Formula & Symmetry & Functional & Result \\
\hline
monoclinic CaMn₄O₈ & C2/m & r2SCAN+U & electron DOS mass m_de 1.5 m₀; effective conduction band density of states (300 K) 4.7e+19 per cm³; energy separation to the next conduction band of the same spin 0.05 eV; energy separation to the opposite-spin conduction band minimum 0.62 eV; m_h* 1.9 m₀; hole density-of-states effective mass 1.6 m₀ \\
RbOsOCl4 & C2/m & r2SCAN+rVV10 & electron DOS mass m_de 6.8 m₀; effective conduction band density of states (300 K) 4.4e+20 per cm³; energy separation to the next conduction band of the same spin 0.56 eV; m_h* 0.95 m₀; hole density-of-states effective mass 4.5 m₀; effective density of states in the valence band at 300 K 2.4e+20 per cm³ \\